Compound & Space group & Method & Result \\
\hline
Cr3B2 & P4/mbm & r2SCAN & rms atomic displacement of chromium per Cartesian direction at 298 K 0.051 Å; rms atomic displacement of boron per Cartesian direction at 298 K 0.060 Å \\
LaAsS & Pnma & r2SCAN & rms atomic displacement of lanthanum per Cartesian direction at 298 K 0.077 Å; rms atomic displacement of arsenic per Cartesian direction at 298 K 0.088 Å; rms atomic displacement of sulfur per Cartesian direction at 298 K 0.083 Å \\
Zn₃CdSe₄ & P4̄3m & r2SCAN & rms atomic displacement of cadmium per Cartesian direction at 298 K 0.125 Å; rms atomic displacement of zinc per Cartesian direction at 298 K 0.119 Å; rms atomic displacement of selenium per Cartesian direction at 298 K 0.104 Å \\
RuCs₂O₄ & Pnma & r2SCAN & rms atomic displacement of cesium per Cartesian direction at 298 K 0.159 Å; rms atomic displacement of ruthenium per Cartesian direction at 298 K 0.129 Å; rms atomic displacement of oxygen per Cartesian direction at 298 K 0.192 Å \\
AlInMgO₄ & P4₁22 & r2SCAN & rms atomic displacement of magnesium per Cartesian direction at 298 K 0.069 Å; rms atomic displacement of indium per Cartesian direction at 298 K 0.063 Å; rms atomic displacement of aluminum per Cartesian direction at 298 K 0.062 Å; rms atomic displacement of oxygen per Cartesian direction at 298 K 0.070 Å \\
NbLiO₂ & R3m & r2SCAN & rms atomic displacement of lithium per Cartesian direction at 298 K 0.120 Å; rms atomic displacement of niobium per Cartesian direction at 298 K 0.048 Å; rms atomic displacement of oxygen per Cartesian direction at 298 K 0.065 Å \\
kesterite ZnAg₂SiSe₄ & - & r2SCAN & rms atomic displacement of silver per Cartesian direction at 298 K 0.187 Å; rms atomic displacement of zinc per Cartesian direction at 298 K 0.135 Å; rms atomic displacement of silicon per Cartesian direction at 298 K 0.105 Å; rms atomic displacement of selenium per Cartesian direction at 298 K 0.127 Å \\
L12 Cu₃Pd & - & r2SCAN & rms atomic displacement of palladium per Cartesian direction at 298 K 0.073 Å; rms atomic displacement of copper per Cartesian direction at 298 K 0.083 Å \\
MnCuAsS₄ & Imma & r2SCAN & rms atomic displacement of copper per Cartesian direction at 298 K 0.106 Å; rms atomic displacement of manganese per Cartesian direction at 298 K 0.085 Å; rms atomic displacement of arsenic per Cartesian direction at 298 K 0.108 Å; rms atomic displacement of sulfur per Cartesian direction at 298 K 0.093 Å \\
FeInAs₂O₈ & I4̄m2 & r²SCAN+U & rms atomic displacement of iron per Cartesian direction at 298 K 0.080 Å; rms atomic displacement of indium per Cartesian direction at 298 K 0.066 Å; rms atomic displacement of arsenic per Cartesian direction at 298 K 0.064 Å; rms atomic displacement of oxygen per Cartesian direction at 298 K 0.093 Å \\
DyCoIn5 & P4/mmm & r2SCAN & rms atomic displacement of dysprosium per Cartesian direction at 298 K 0.079 Å; rms atomic displacement of cobalt per Cartesian direction at 298 K 0.085 Å; rms atomic displacement of indium per Cartesian direction at 298 K 0.093 Å \\
Cr₂O₅P & C2/c & r²SCAN+U & rms atomic displacement of chromium per Cartesian direction at 298 K 0.068 Å; rms atomic displacement of phosphorus per Cartesian direction at 298 K 0.058 Å; rms atomic displacement of oxygen per Cartesian direction at 298 K 0.087 Å \\
moganite (SiO2) & C2/c & r2SCAN & rms atomic displacement of silicon per Cartesian direction at 298 K 0.077 Å; rms atomic displacement of oxygen per Cartesian direction at 298 K 0.106 Å \\
VAgCaO₄ & Pnma & r2SCAN & rms atomic displacement of silver per Cartesian direction at 298 K 0.158 Å; rms atomic displacement of calcium per Cartesian direction at 298 K 0.095 Å; rms atomic displacement of vanadium per Cartesian direction at 298 K 0.078 Å; rms atomic displacement of oxygen per Cartesian direction at 298 K 0.110 Å \\
TbKGeS₄ & P2₁ & r²SCAN+rVV10 & rms atomic displacement of potassium per Cartesian direction at 298 K 0.163 Å; rms atomic displacement of terbium per Cartesian direction at 298 K 0.102 Å; rms atomic displacement of germanium per Cartesian direction at 298 K 0.101 Å; rms atomic displacement of sulfur per Cartesian direction at 298 K 0.115 Å \\
Bi₂Ni₄ZrHf₂Sb₂ & I4̄2m & r2SCAN & rms atomic displacement of hafnium per Cartesian direction at 298 K 0.064 Å; rms atomic displacement of zirconium per Cartesian direction at 298 K 0.066 Å; rms atomic displacement of nickel per Cartesian direction at 298 K 0.072 Å; rms atomic displacement of bismuth per Cartesian direction at 298 K 0.074 Å; rms atomic displacement of antimony per Cartesian direction at 298 K 0.068 Å \\
GaRbSbH & P3m1 & r²SCAN+rVV10 & rms atomic displacement of rubidium per Cartesian direction at 298 K 0.153 Å; rms atomic displacement of gallium per Cartesian direction at 298 K 0.119 Å; rms atomic displacement of antimony per Cartesian direction at 298 K 0.116 Å; rms atomic displacement of hydrogen per Cartesian direction at 298 K 0.185 Å \\
MoEuO₄ & I4₁/a & r2SCAN & rms atomic displacement of europium per Cartesian direction at 298 K 0.080 Å; rms atomic displacement of molybdenum per Cartesian direction at 298 K 0.076 Å; rms atomic displacement of oxygen per Cartesian direction at 298 K 0.100 Å \\
Ca₃Se₂S & P3̄m1 & r²SCAN+rVV10 & rms atomic displacement of calcium per Cartesian direction at 298 K 0.092 Å; rms atomic displacement of selenium per Cartesian direction at 298 K 0.087 Å; rms atomic displacement of sulfur per Cartesian direction at 298 K 0.089 Å \\
GaIn₃N₄ & Cm & r2SCAN & rms atomic displacement of indium per Cartesian direction at 298 K 0.070 Å; rms atomic displacement of gallium per Cartesian direction at 298 K 0.068 Å; rms atomic displacement of nitrogen per Cartesian direction at 298 K 0.074 Å \\
PtCuBa₃O₆ & C2/c & r2SCAN & rms atomic displacement of barium per Cartesian direction at 298 K 0.082 Å; rms atomic displacement of copper per Cartesian direction at 298 K 0.079 Å; rms atomic displacement of platinum per Cartesian direction at 298 K 0.060 Å; rms atomic displacement of oxygen per Cartesian direction at 298 K 0.088 Å \\
VCdNaO₄ & Cmcm & r2SCAN & rms atomic displacement of sodium per Cartesian direction at 298 K 0.157 Å; rms atomic displacement of cadmium per Cartesian direction at 298 K 0.092 Å; rms atomic displacement of vanadium per Cartesian direction at 298 K 0.078 Å; rms atomic displacement of oxygen per Cartesian direction at 298 K 0.110 Å \\
Sn₂Zn₂SbP₃ & C2 & r²SCAN+rVV10 & rms atomic displacement of zinc per Cartesian direction at 298 K 0.108 Å; rms atomic displacement of tin per Cartesian direction at 298 K 0.095 Å; rms atomic displacement of antimony per Cartesian direction at 298 K 0.096 Å; rms atomic displacement of phosphorus per Cartesian direction at 298 K 0.094 Å \\
Ta₃FeS₆ & P6₃22 & r2SCAN & rms atomic displacement of iron per Cartesian direction at 298 K 0.086 Å; rms atomic displacement of tantalum per Cartesian direction at 298 K 0.062 Å; rms atomic displacement of sulfur per Cartesian direction at 298 K 0.070 Å \\